First-principles data

| Crystal | Space group | Method | Result |
|---|---|---|---|
| Pd12Zr3Mg | P4/mmm | r²SCAN | shear modulus 79.0 GPa; Young's modulus 205 GPa; Poisson ratio 0.30; density 10.3 g/cm³; hydrostatic bulk modulus 171 GPa; universal anisotropy index 0.33 |
| AlBi2Se4Br | C2/m | r2SCAN+rVV10 | energy above hull 20 meV/atom; cohesive energy 3.32 eV/atom; density 6.70 g/cm³; formation energy with spin-orbit coupling -0.613 eV/atom |
| Ag3V2Sb4 | P63/mmc | r²SCAN | electrons per atom (filled shells, V 3d) 4.0; band centre from the Fermi level (filled shells, V 3d) -1.52 eV; electrons per atom (filled shells, Ag 4d) 9.8; band centre from the Fermi level (filled shells, Ag 4d) -5.18 eV; electrons per atom (filled shells, Sb 5s) 1.7; band centre from the Fermi level (filled shells, Sb 5s) -9.66 eV |
| La2Co3IrP4 | P-4m2 | r²SCAN | field gradient Vzz (La) -2.23 ×10²¹ V/m²; field gradient's asymmetry (La) 0.99; quadrupole coupling size (La) 11.1 MHz; highest NQR line (La) 2.13 MHz |
| NpTh3Sr3N8 | R-3m | r²SCAN | magnetic moment 0.00 μB per atom |
| MnTl2CsBr5 | I4/mcm | r2SCAN with spin–orbit coupling | magnetic anisotropy constant -0.044 MJ/m³; magnetic anisotropy energy -0.082 meV per magnetic atom |
| ScMgCsS3 | Cmcm | HSE06 | theoretical least direct gap 3.54 eV; theoretical band gap with spin-orbit coupling 3.28 eV |
| Ir2MgLa2 | Immm | r²SCAN | formation energy -0.67 eV per atom |
| C5H10Ag2N4S2 | P2/c | r2SCAN with spin–orbit coupling | valence spin splitting 0.00 meV; valence spin splitting coefficient α 0.00 eV Å; conduction spin splitting 0.00 meV; conduction spin splitting coefficient α 0.00 eV Å |
| InAg3 | Pmm2 | r²SCAN | mean interband ε2 from 800 to 2500 nm 25 |
| NaZn2HP2O8 | P-1 | r²SCAN | elastic constant (C44) 23.5 GPa; elastic constant (C55) 23.5 GPa; elastic constant (C66) 18.8 GPa; elastic constant (C14) 4.8 GPa; elastic constant (C15) -1.7 GPa; elastic constant (C16) 1.5 GPa |
| Sn3PtSr3 | C2/m | r²SCAN | formation energy -0.84 eV per atom |
| C12H14Br2CuN2 | P21/c | r2SCAN+rVV10 | theoretical least direct gap 1.34 eV |
| InZn2Ba3 | P4/mmm | r²SCAN | resistivity times mean free path along worst axis 23.8 ×10⁻¹⁶ Ω m² |
| Fe2Cs3Cl9 | P63/mmc | r2SCAN+U+rVV10 shifted to the HSE06 gap | refractive index at long wavelengths 1.84; electronic permittivity 3.37; refractive index at 589 nm 1.91; birefringence at long wavelengths 0.004; birefringence at 589 nm 0.007; Abbe number 13 |
| Li2AgIBr2 | Cmc21 | r2SCAN+rVV10 | formation energy -1.19 eV per atom |